Compound, System, Method, Remark, Result
interstitial H near the interface of SiO2 on Si0.75Ge0.25(001) strained to Si, "5.4 Å into the amorphous SiO2 from interface 1, bonded to 1 O at charge +1, bonded to 1 Si at charge -1", DFT-HSE06, one site in one model; shallow levels aren't counted; its depth differs with its charge, stable charge with the Fermi level at the VBM of Si0.75Ge0.25 1 e; stable charge with the Fermi level at the CBM of Si0.75Ge0.25 -1 e
CNH adsorbed on Sc/Si-terminated ScSi(010) (axes c < a < b), -, r2SCAN+rVV10//rev-vdW-DF2, the same calculation in rev-vdW-DF2 missed its lab check, "formation energy (against CH4(g), NH3(g) and H2(g)) 1.66 eV"
amorphous In-Ga-Zn oxide (In:Ga:Zn = 1:3:6), "Zn atom (bonded to 4 O; 3.96 Å from the defect) at an O vacancy (charge +2; the missing O was bonded to 1 In, 2 Ga and 1 Zn; nearest metals Zn at 2.3 Å, In at 2.6 Å, Ga at 2.8 Å, Ga at 2.9 Å and Ga at 3.1 Å)", LAK on r2SCAN geometries, "such values missed their lab check; a learned potential made the glass; the sign means little, as η is near 1", quadrupole coupling C_Q of ⁶⁷Zn -20.4 MHz
rocksalt-structured MgO/CaO superlattice with (110) interfaces, "2 and 2 cation planes in turn, stress-free", HSE06 on r2SCAN+rVV10 geometries, not checked against measurements, energy relative to 0.5 rock-salt MgO + 0.5 rock-salt CaO 192.1 meV per formula unit
CH3CHCHC(ads) on Ir(211), -, rev-vdW-DF2, -, shortest bond from adsorbate C to surface Ir 2.03 Å; longest C-C bond length within the adsorbate 1.51 Å; C-H bond length within the adsorbate 1.10 Å
P substituting for one Si atom in the outermost atomic layer of Si-terminated CoSi2(111), -, r2SCAN+rVV10 on rescaled rev-vdW-DF2 geometries, the same calculation in rev-vdW-DF2 missed its lab check on pure metals; the thin clean slab is slightly more stable with its upper planes slid, "substitution energy (P taken from gaseous PH3 minus 3/2 H2, Si returned to solid Si) -0.93 eV; segregation energy (from the like site 6.1 Å deep, negative if this site is favored) -0.79 eV"
near-interface N dangling bond with two Si back bonds for Si3N4 on polar-oriented GaN, "3.4 Å into the amorphous Si3N4 from interface 2, the N face, (000-1), of GaN against Si3N4, Fermi level at the VBM of GaN, against H2 molecules", HISS, one site in one model; not checked against measurements, formation energy from the H-passivated site (charge 0) 2.25 eV; formation energy from the H-passivated site (charge -1) 4.34 eV
amorphous phase of In-Ga-Zn-O with 1:3:2 cation stoichiometry, "O atom (bonded to 1 In, 1 Ga and 1 Zn; 2.87 Å from the defect) at an O vacancy holding one H (charge -1; as H on metal; the missing O was bonded to 2 In, 1 Ga and 1 Zn; nearest metals In at 2.0 Å, In at 2.2 Å, Ga at 2.2 Å, Zn at 2.3 Å and Ga at 3.5 Å)", DFT-r2SCAN, "such values missed their lab check; a learned potential made the glass; metals trap two of the electrons, and in HSE06 such forms are almost never as stable as charge +1", quadrupole coupling C_Q of ¹⁷O 4.64 MHz; field-gradient asymmetry η 0.65
gaseous Al(iPr-amd)(CH3)2, "10 Pa in 100 Pa of N2, iPr-amd: N,N'-diisopropylacetamidinate", unimolecular rate theory on PBE0-D3(BJ), the same calculation in ωB97M-V missed its lab check on main-group rates, log10 of an upper bound on the total one-step unimolecular decomposition rate in s⁻¹ (100 °C) -21.2; log10 of an upper bound on the total one-step unimolecular decomposition rate in s⁻¹ (200 °C) -13.7; log10 of an upper bound on the total one-step unimolecular decomposition rate in s⁻¹ (300 °C) -8.2; log10 of an upper bound on the total one-step unimolecular decomposition rate in s⁻¹ (400 °C) -4.1; temperature at which an upper bound on the total one-step unimolecular decomposition rate reaches 0.01 s⁻¹ 465 °C
"α-In2Se3/α-In2Se3 bilayer (top layer fourfold side down, bottom layer fourfold side up, stacking AcBbA BcCaB)", "under a vertical pressure of 0.5 GPa, sites lettered from the bottom, anions in capitals", HSE06 on r2SCAN+rVV10 geometries, "not checked against measurements; a layer's own planes slip at some shifts, so it may keep its form only by symmetry", calculated band gap 1.3 eV
electron-impact ion-pair formation from gas-phase SiH2(NCO) giving SiH(NCO)⁺ and H⁻, -, PBE0-D3(BJ)//ωB97X-D3(BJ), not checked against measurements, thermochemical threshold energy at 0 K 10.69 eV
amorphous In-Ga-Zn oxide (In:Ga:Zn = 4:2:3), "Zn atom (neighbours O at 1.93, 1.98, 2.17 and 2.37 Å; H at 1.70 Å; nearest metal Zn at 2.61 Å; 1.7 Å from the defect) at an O vacancy holding one H (charge +1; as H on metal; the missing O was bonded to 1 In, 1 Ga and 2 Zn; nearest metals Zn at 1.9 Å, Zn at 2.0 Å, Ga at 2.9 Å, Ga at 3.0 Å and In at 3.7 Å)", LAK ΔSCF on r2SCAN geometries, "not checked against measurements; a learned potential made the glass; includes a lasting rearrangement of the glass; without the cell's charged background, about 0.2 eV higher per unit of positive charge", core-level Zn 2p binding-energy shift (relative to its element's mean in the defect-free film) 0.45 eV
SiO2/Si(001) (model 3), "added N atom (bonded to 3 Si at 1.76 to 1.85 Å; 1.1 Å into the Si from the interface) at a Si dangling bond (backed by three Si, a centre of the Pb family) with N in place of the Si (charge 0; 1.1 Å into the Si from the interface) in a stack", r2SCAN ΔSCF on HSE06 geometries, atoms' shifts narrowly missed their lab check; one small model of the interface, "core-level N 1s binding energy (from the valence band maximum of Si, calibrated to one measured line) 397.37 eV"
amorphous SiO2 with 4.1 OH/nm², "reaction O-[C4H12NSi]* + Ta(NMe2)5 → O-Ta(NMe2)4* + [C4H12NSi]NMe2 (Ta(NMe2)5 = pentakis(dimethylamido)tantalum) at a full inhibitor layer of bis(dimethylamino)dimethylsilane (bound by SiMe2(NMe2)2 + H* → SiC4H12N* + C2H7N; 2.1 per nm²), less one molecule per cell,, 1.45 nm² cell", HSE06-D3(BJ)//r2SCAN+rVV10, not checked against measurements; one patch of a glass that a learned potential made; the reference layer relaxed to a lower form; the slab has a lower form, reaction energy (from the separated reactants to the adsorbed products) 0.24 eV; reaction energy (from the separated reactants to the separated products) -0.11 eV
polar orthorhombic (Pca21) ZrO2 with Ti on 6.25% of the cation sites, "(111) film at -2% biaxial strain, one quasi-random Zr30Ti2O64 cell, uniform polarization reversal through the tetragonal structure", r2SCAN+rVV10, -, volume per cation site (at the transition state) 33.34 Å³; calculated band gap (at the transition state) 3.5 eV
the gas-phase reaction GaH2I → GaH2 + I, -, a collision-limit estimate on ωB97M-V//PBE0-D3(BJ), not checked against measurements, log10 of an upper bound on the high-pressure rate constant in s⁻¹ (200 °C) -17.7; log10 of an upper bound on the high-pressure rate constant in s⁻¹ (300 °C) -11.8; log10 of an upper bound on the high-pressure rate constant in s⁻¹ (400 °C) -7.7